First-principles data

r²SCAN+rVV10 run on Zr(NMe2)4 adsorbed on bare RuAl(110), not dissociated, surface concentration 1.00E14 cm-2 finished: minimum Zr-Al distance between adsorbate Zr and surface Al = 3.12 Å, minimum N-Ru distance between adsorbate N and surface Ru = 2.21 Å, minimum H-Ru distance between adsorbate H and surface Ru = 2.02 Å, largest change in d(Zr–N) from the free to the adsorbed molecule = 0.130 Å, largest change in d(C–H) from the free to the adsorbed molecule = 0.038 Å, largest change in d(C–N) from the free to the adsorbed molecule = 0.024 Å
HSE06 run on zinc blende SiGe (#216), He_{i} center, chemically ordered alloy, most stable configuration on the diffusion path (remark: a rival form or path lies close; not checked against measurements) finished: principal value of the isotropic elastic dipole tensor, P, for q = 0 (positive = expansive) = 2.2 eV
PBE0-D3(BJ)//ωB97X-D3(BJ) run on gaseous AlH(OSiMe3), name: hydrido(trimethylsiloxo)aluminium (remark: not checked against measurements) finished: vertical ionization potential = 7.65 eV, IE_ad (rearranged cation structure) = 6.45 eV, EA_v = 0.70 eV, EA_ad = 1.12 eV, vertical detachment energy (VDE) of the anion = 1.56 eV
r²SCAN-D4//PBE0-D3(BJ) run on gas-phase reaction AlHF2 → AlF + HF (remark: the same calculation in ωB97M-V missed its lab check) finished: ΔH_rxn at 298 K = 252.5 kJ/mol